First-principles data

crystal, symmetry, system, functional, remark, result
GaAl3N2P2, P3m1, "+4.5% biaxial strain in the (0001) plane, other dimensions held", PBEsol, without LO-TO splitting, highest phonon wavenumber at q = 0 (without LO–TO splitting) 644 1/cm
CsCl-type CoGa, -, at 6 GPa, SCAN, -, mean density of states in a window of roughly ±0.2 eV centred on E_F 0.564 states/eV per atom; mean Fermi speed 2.648 10⁵ m/s
rhombohedral MgZn3Ge2O8, "R-3m, rhombohedral", -, PBEsol, -, static dielectric constant κ 11.9
tetragonal YCo2P2, "I4/mmm, tetragonal", -0.8% biaxial strain in the (100) plane, r²SCAN, -, magnetic moment 0.32 μB/atom
tetragonal Ti2Ru3IrAl2, "P4/mmm, tetragonal", -, PET-OMAD-S (machine-learned potential), -, bulk elastic modulus 211 GPa
cubic TiV3CN3, "Pm-3m, cubic", -, HSEsol, -, mean density of states in a window of roughly ±0.2 eV centred on E_F 0.518 states/eV per atom
enargite-type Cu3PS4, -, -1.5% biaxial strain in the (010) plane, B3PW91, -, computed band gap 2.67 eV
tetragonal Li2MgCdSb2, "P-4m2, tetragonal", -, DD-r²SCANH, -, computed smallest direct gap 1.770 eV
GaB3Sb2As2, Cm, +1% uniaxial strain along [010], PET-OMAD-S (machine-learned potential), without LO-TO splitting, highest phonon wavenumber at q = 0 (without LO–TO splitting) 626 1/cm
monoclinic CaAuInGa, "C2/m, monoclinic", -, r²SCAN, -, mean density of states in a window of roughly ±0.2 eV centred on E_F 0.293 states/eV per atom
tetragonal ZrAgGe2, "P4/nmm, tetragonal", -, r²SCAN, doubtful, mean density of states in a window of roughly ±0.2 eV centred on E_F 0.435 states/eV per atom
Mg2PdIn, P4/mmm, -, PBEsol, -, min. optical phonon freq. at Γ (imag. as negative) 70.16 1/cm